Computed values

At the Boltzmann equation in r2SCAN+U level, NiHg₂TeO₆ (space group R3̄) shows a share of the lattice thermal conductivity that is tunnelling between modes at 300 K by the Boltzmann equation in r2SCAN+U of 7.81 % and a mean width of the phonons, as a share of their frequency, at 300 K by the Boltzmann equation in r2SCAN+U of 3.07 %.

At the Boltzmann equation in r2SCAN+U level, mullite-type Mn₂YO₅ shows a share of the lattice thermal conductivity that is tunnelling between modes at 300 K by the Boltzmann equation in r2SCAN+U of 4.10 % and a mean width of the phonons, as a share of their frequency, at 300 K by the Boltzmann equation in r2SCAN+U of 1.05 %.

At the Boltzmann equation in r2SCAN+U level, MoVFeO₇ (space group P1̄) shows a share of the lattice thermal conductivity that is tunnelling between modes at 300 K by the Boltzmann equation in r2SCAN+U of 36.00 % and a mean width of the phonons, as a share of their frequency, at 300 K by the Boltzmann equation in r2SCAN+U of 5.80 %.

According to Boltzmann equation in r2SCAN+U, Rh₂MgGe₂O₈ (space group Imm2) has a share of the lattice thermal conductivity that is tunnelling between modes at 300 K by the Boltzmann equation in r2SCAN+U of 0.75 %, a ratio of the best direction's lattice thermal conductivity to the worst's at 300 K by the Boltzmann equation in r2SCAN+U of 1.12, a lattice thermal conductivity in its worst direction at 300 K by the Boltzmann equation in r2SCAN+U of 29.15 W/(m K), a mean width of the phonons, as a share of their frequency, at 300 K by the Boltzmann equation in r2SCAN+U of 0.82 %, a mean lattice thermal conductivity at 300 K by the Boltzmann equation in r2SCAN+U of 30.97 W/(m K) and a mean lattice thermal conductivity in r2SCAN+U at 300 K in grains of 20 nm of 4.94 W/(m K).

According to Boltzmann equation in r2SCAN+U, Ni₃O₄ (space group Cmmm) has a share of the lattice thermal conductivity that is tunnelling between modes at 300 K by the Boltzmann equation in r2SCAN+U of 1.06 % and a mean width of the phonons, as a share of their frequency, in r2SCAN+U at 300 K of 1.1 %.

At the Boltzmann equation in r2SCAN+U level, tavorite iron(III) sulfate fluoride (space group C2/c) shows a share of the lattice thermal conductivity that is tunnelling between modes at 300 K by the Boltzmann equation in r2SCAN+U of 9.99 % and a mean width of the phonons, as a share of their frequency, at 300 K by the Boltzmann equation in r2SCAN+U of 3.00 %.

At the Boltzmann equation in r2SCAN+U level, BeFe₂O₄ (beryllium ferrite) (space group Pnma) shows a share of the lattice thermal conductivity that is tunnelling between modes at 300 K by the Boltzmann equation in r2SCAN+U of 5.13 % and a mean width of the phonons, as a share of their frequency, at 300 K by the Boltzmann equation in r2SCAN+U of 1.68 %.

At the Boltzmann equation in r2SCAN+U level, ScCu₂O₄ (space group C2/c) shows a share of the lattice thermal conductivity that is tunnelling between modes at 300 K by the Boltzmann equation in r2SCAN+U of 3.00 % and a mean width of the phonons, as a share of their frequency, in r2SCAN+U at 300 K of 1.1 %.

At the Boltzmann equation in r2SCAN+U level, ZrMnO₃ (space group R3c) shows a share of the lattice thermal conductivity that is tunnelling between modes at 300 K by the Boltzmann equation in r2SCAN+U of 6.00 % and a mean width of the phonons, as a share of their frequency, at 300 K by the Boltzmann equation in r2SCAN+U of 2.60 %.

At the Boltzmann equation in r2SCAN+U level, MoYO₃ (space group Pnma) shows a share of the lattice thermal conductivity that is tunnelling between modes at 300 K by the Boltzmann equation in r2SCAN+U of 31.00 % and a mean width of the phonons, as a share of their frequency, at 300 K by the Boltzmann equation in r2SCAN+U of 7.00 %.

At the Boltzmann equation in r2SCAN+U level, beta-nickelous oxalate shows a share of the lattice thermal conductivity that is tunnelling between modes at 300 K by the Boltzmann equation in r2SCAN+U of 3.00 % and a mean width of the phonons, as a share of their frequency, in r2SCAN+U at 300 K of 1.6 %.

According to Boltzmann equation in r2SCAN+U, Ni₅Na₄O₁₀ (space group P1̄) has a share of the lattice thermal conductivity that is tunnelling between modes at 300 K by the Boltzmann equation in r2SCAN+U of 6.03 % and a mean width of the phonons, as a share of their frequency, at 300 K by the Boltzmann equation in r2SCAN+U of 1.33 %.

According to Boltzmann equation in r2SCAN+U, V₂Cu₂CaO₈ (space group P2₁/c) has a share of the lattice thermal conductivity that is tunnelling between modes at 300 K by the Boltzmann equation in r2SCAN+U of 31.00 % and a mean width of the phonons, as a share of their frequency, in r2SCAN+U at 300 K of 2.6 %.

At the Boltzmann equation in r2SCAN+U level, MnO₂ (manganese(IV) oxide) (space group Fd3̄m) shows a share of the lattice thermal conductivity that is tunnelling between modes at 300 K by the Boltzmann equation in r2SCAN+U of 1.00 % and a mean width of the phonons, as a share of their frequency, in r2SCAN+U at 300 K of 0.4 %.

At the Boltzmann equation in r2SCAN+U level, orthorhombic trinickel bis(arsenate) shows a share of the lattice thermal conductivity that is tunnelling between modes at 300 K by the Boltzmann equation in r2SCAN+U of 2.95 % and a mean width of the phonons, as a share of their frequency, at 300 K by the Boltzmann equation in r2SCAN+U of 1.26 %.

According to Boltzmann equation in r2SCAN+U, Bi4MnFe3O12 (space group P1) has a share of the lattice thermal conductivity that is tunnelling between modes at 300 K by the Boltzmann equation in r2SCAN+U of 24.57 % and a mean width of the phonons, as a share of their frequency, at 300 K by the Boltzmann equation in r2SCAN+U of 4.85 %.